## Cs<sub>6</sub>K<sub>2</sub>O (cesium potassium oxide) (I4/mmm, no. 139)
r2SCAN+rVV10 results
net magnetic moment μ: 0.12 Bohr magnetons per atom

## Ca<sub>2</sub>MgAl<sub>3</sub> intermetallic (R-3m, no. 166)
DFT (PBEsol) results
net magnetic moment μ: 0.00 Bohr magnetons per atom